First-principles data

r2SCAN meta-GGA run on tetragonal Pd7LaAs2 (I4/mmm, #139) finished: mean Bader basin volume (La) = 18.2 Å³, mean Bader basin volume (Pd) = 18.2 Å³, mean Bader basin volume (As) = 15.1 Å³
r2SCAN meta-GGA run on Sc2Zn3Ge3 (Pmmm) finished: mean Bader basin volume (Sc) = 11.0 Å³, mean Bader basin volume (Zn) = 16.1 Å³, mean Bader basin volume (Ge) = 21.0 Å³
r2SCAN meta-GGA run on Sc2UO6 (P42/mnm) finished: mean Bader basin volume (Sc) = 8.5 Å³, mean Bader basin volume (U) = 14.2 Å³, mean Bader basin volume (O) = 14.1 Å³
r2SCAN+rVV10 run on orthorhombic AuSe3 (Pnma, #62) finished: mean Bader basin volume (Au) = 25.0 Å³, mean Bader basin volume (Se) = 27.6 Å³
r2SCAN meta-GGA run on tetragonal In5AuRh4 (P4/mmm, #123) finished: mean Bader basin volume (Rh) = 18.1 Å³, mean Bader basin volume (Au) = 22.0 Å³, mean Bader basin volume (In) = 15.3 Å³
r2SCAN+rVV10 run on SrTe3 (Pnma) finished: mean Bader basin volume (Sr) = 21.3 Å³, mean Bader basin volume (Te) = 42.5 Å³
r2SCAN meta-GGA run on PN2H (P2/c) finished: mean Bader basin volume (P) = 3.3 Å³, mean Bader basin volume (N) = 15.6 Å³, mean Bader basin volume (H) = 2.9 Å³
r2SCAN+U run on tetragonal V5Tl2O13 (I4mm, #107) finished: mean Bader basin volume (Tl) = 29.0 Å³, mean Bader basin volume (V) = 7.7 Å³, mean Bader basin volume (O) = 16.8 Å³
r2SCAN+rVV10 run on cubic PaCs2Cl6 (Fm-3m, #225) finished: mean Bader basin volume (Cs) = 37.8 Å³, mean Bader basin volume (Pa) = 19.1 Å³, mean Bader basin volume (Cl) = 33.1 Å³
r2SCAN meta-GGA run on tetragonal Li6NBr2Cl (I4/m, #87) finished: mean Bader basin volume (Li) = 3.8 Å³, mean Bader basin volume (N) = 28.1 Å³, mean Bader basin volume (Br) = 40.8 Å³, mean Bader basin volume (Cl) = 33.4 Å³
r2SCAN meta-GGA run on monoclinic ZnAg11Ca (C2/m, #12) finished: mean Bader basin volume (Ca) = 15.1 Å³, mean Bader basin volume (Ag) = 19.3 Å³, mean Bader basin volume (Zn) = 14.2 Å³
r2SCAN+rVV10 run on tetragonal LaRbTe4 (P4/nbm, #125) finished: mean Bader basin volume (Rb) = 29.9 Å³, mean Bader basin volume (La) = 23.0 Å³, mean Bader basin volume (Te) = 42.6 Å³
r2SCAN meta-GGA run on La2PdIn2 (C2/m) finished: mean Bader basin volume (La) = 26.0 Å³, mean Bader basin volume (Pd) = 26.5 Å³, mean Bader basin volume (In) = 33.2 Å³
r2SCAN meta-GGA run on TlAs3O8 (P-3) finished: mean Bader basin volume (Tl) = 31.8 Å³, mean Bader basin volume (As) = 7.1 Å³, mean Bader basin volume (O) = 14.8 Å³
r2SCAN meta-GGA run on tetragonal ZnPdBaGe2 (I-4m2, #119) finished: mean Bader basin volume (Ba) = 25.0 Å³, mean Bader basin volume (Pd) = 21.5 Å³, mean Bader basin volume (Zn) = 16.0 Å³, mean Bader basin volume (Ge) = 22.1 Å³
r2SCAN meta-GGA run on orthorhombic Sn2Au8Ca (Immm, #71) finished: mean Bader basin volume (Ca) = 12.8 Å³, mean Bader basin volume (Au) = 22.1 Å³, mean Bader basin volume (Sn) = 20.6 Å³
r2SCAN+rVV10 run on triclinic C28H18Eu2N4O16S2 (P-1, #2) finished: mean Bader basin volume (N) = 13.4 Å³, mean Bader basin volume (H) = 4.8 Å³, mean Bader basin volume (Eu) = 14.7 Å³, mean Bader basin volume (C) = 8.9 Å³, mean Bader basin volume (O) = 16.1 Å³, mean Bader basin volume (S) = 5.1 Å³
r2SCAN meta-GGA run on Ba6Ag2P (P21/c) finished: mean Bader basin volume (Ba) = 44.9 Å³, mean Bader basin volume (Ag) = 59.4 Å³, mean Bader basin volume (P) = 42.0 Å³
r2SCAN meta-GGA run on trigonal Be2AcNaH8 (P-3, #147) finished: mean Bader basin volume (Na) = 10.3 Å³, mean Bader basin volume (Ac) = 23.3 Å³, mean Bader basin volume (Be) = 2.2 Å³, mean Bader basin volume (H) = 12.7 Å³
r2SCAN meta-GGA run on hexagonal Ru19Dy5P12 (P-62m, #189) finished: mean Bader basin volume (Dy) = 14.9 Å³, mean Bader basin volume (Ru) = 15.4 Å³, mean Bader basin volume (P) = 13.6 Å³
r2SCAN meta-GGA run on orthorhombic ScBeTlS3 (Cmcm, #63) finished: mean Bader basin volume (Tl) = 29.6 Å³, mean Bader basin volume (Be) = 2.1 Å³, mean Bader basin volume (Sc) = 9.9 Å³, mean Bader basin volume (S) = 29.4 Å³
r2SCAN+rVV10 run on monoclinic C16H12Cu2HgI4N2S (C2/c, #15) finished: mean Bader basin volume (N) = 20.1 Å³, mean Bader basin volume (H) = 6.4 Å³, mean Bader basin volume (Cu) = 14.5 Å³, mean Bader basin volume (Hg) = 26.7 Å³, mean Bader basin volume (C) = 10.2 Å³, mean Bader basin volume (S) = 17.6 Å³
r2SCAN meta-GGA run on monoclinic Pt3Rh4Co2 (C2/m, #12) finished: mean Bader basin volume (Co) = 10.1 Å³, mean Bader basin volume (Rh) = 13.9 Å³, mean Bader basin volume (Pt) = 16.2 Å³
r2SCAN meta-GGA run on orthorhombic Ag2La5Si2 (Cmce, #64) finished: mean Bader basin volume (La) = 25.9 Å³, mean Bader basin volume (Ag) = 35.3 Å³, mean Bader basin volume (Si) = 29.6 Å³
r2SCAN+rVV10 run on monoclinic C16H10O6 (P21/c, #14) finished: mean Bader basin volume (C) = 9.4 Å³, mean Bader basin volume (H) = 5.4 Å³, mean Bader basin volume (O) = 16.2 Å³
r2SCAN meta-GGA run on tetragonal Au4Pt (I4/m, #87) finished: mean Bader basin volume (Pt) = 17.3 Å³, mean Bader basin volume (Au) = 16.9 Å³
r2SCAN meta-GGA run on rhombohedral Pt9Ca2Sr (R-3m, #166) finished: mean Bader basin volume (Sr) = 16.8 Å³, mean Bader basin volume (Ca) = 12.7 Å³, mean Bader basin volume (Pt) = 20.1 Å³
r2SCAN meta-GGA run on B2O3-II finished: mean Bader basin volume (B) = 1.1 Å³, mean Bader basin volume (O) = 11.7 Å³
r2SCAN meta-GGA run on tetragonal SnPt2La5 (I4/mcm, #140) finished: mean Bader basin volume (La) = 26.2 Å³, mean Bader basin volume (Pt) = 32.5 Å³, mean Bader basin volume (Sn) = 43.9 Å³
r2SCAN+rVV10 run on tetragonal AuGeSb2 (I-42d, #122) finished: mean Bader basin volume (Au) = 30.0 Å³, mean Bader basin volume (Ge) = 25.1 Å³, mean Bader basin volume (Sb) = 30.2 Å³
r2SCAN meta-GGA run on rhombohedral Sc2La3 (R-3m, #166) finished: mean Bader basin volume (La) = 34.8 Å³, mean Bader basin volume (Sc) = 27.6 Å³
r2SCAN+rVV10 run on monoclinic CoN2Se2 (C2/m, #12) finished: mean Bader basin volume (Co) = 9.9 Å³, mean Bader basin volume (N) = 17.1 Å³, mean Bader basin volume (Se) = 25.5 Å³